DFT results

When the Mg-Pd-Pt compound Mg3Pd2Pt (space group Cmmm) is calculated with r2SCAN, the formation enthalpy is -0.79 eV atom⁻¹.
When nickel antimonide (Ni2Sb) (space group Pnma) is calculated with r2SCAN, the formation enthalpy is -0.02 eV atom⁻¹.
We ran r2SCAN on lanthanum scandium selenide (LaScSe3) (space group Pnma) and found that its formation enthalpy is -2.18 eV atom⁻¹.
When LiTiON (space group Pmmn) is calculated with r2SCAN+rVV10, the formation enthalpy is -2.29 eV atom⁻¹.
We ran r2SCAN+D4 on titanium nitride fluoride (space group R-3m) and found that its formation enthalpy is -2.43 eV atom⁻¹.
We ran PBEsol on barium strontium titanium oxide (BaSr2TiO5) (space group P4/mmm) and found that its formation enthalpy is -3.02 eV atom⁻¹.
When the Cs-Hg compound CsHg (space group R-3m) is calculated with r2SCAN, the formation enthalpy is -0.25 eV atom⁻¹.
We ran r2SCAN+rVV10 on NaCl-type thorium monoselenide and found that its formation enthalpy is -1.74 eV atom⁻¹.
We ran r2SCAN on zirconium lead hydride (Zr3Pb2H4) (space group I4/mmm) and found that its formation enthalpy is -0.41 eV atom⁻¹.
We ran PBE on the Ac-Pd-In compound AcPd2In3 (space group Cmcm) and found that its formation enthalpy is -0.56 eV atom⁻¹.
When MgH2F4 (space group Fdd2) is calculated with r2SCAN+rVV10, the formation enthalpy is -2.60 eV atom⁻¹.
When CsCu2Br3 (space group Cmcm) is calculated with r2SCAN+rVV10, the formation enthalpy is -0.93 eV atom⁻¹.
We ran r2SCAN+rVV10 on palladium lead germanide (Pd2Pb2Ge) (space group I4/mmm) and found that its formation enthalpy is -0.21 eV atom⁻¹.
When ordered Pd4Sb0.5P0.5 (space group P-4) is calculated with r2SCAN, the formation enthalpy is -0.34 eV atom⁻¹.
We ran r2SCAN on PrZrN2 (space group R-3m) and found that its formation enthalpy is -1.75 eV atom⁻¹.
When calcium magnesium antimonide (CaMg2Sb2) (space group P-3m1) is calculated with r2SCAN+rVV10, the formation enthalpy is -0.88 eV atom⁻¹.
We ran r2SCAN on Nb8AsSe (space group Amm2) and found that its formation enthalpy is -0.28 eV atom⁻¹.
We ran r2SCAN+rVV10 on CuAsO4 (space group C2/c) and found that its formation enthalpy is -0.99 eV atom⁻¹.
When Pt7ThO16 (space group P-1) is calculated with r2SCAN, the formation enthalpy is -0.97 eV atom⁻¹.
When yttrium copper antimonide (YCuSb) (space group F-43m) is calculated with r2SCAN, the formation enthalpy is -0.66 eV atom⁻¹.
We ran r2SCAN on yttrium ruthenium silicide (YRuSi2) (space group P21/m) and found that its formation enthalpy is -0.90 eV atom⁻¹.
When TaO(PO4) (space group P4/n) is calculated with r2SCAN, the formation enthalpy is -2.79 eV atom⁻¹.
We ran r2SCAN+rVV10 on ordered SrBr1.6Cl0.4 (space group P4/n) and found that its formation enthalpy is -2.54 eV atom⁻¹.
We ran r2SCAN on MgZnO2 (space group C2/m) and found that its formation enthalpy is -2.27 eV atom⁻¹.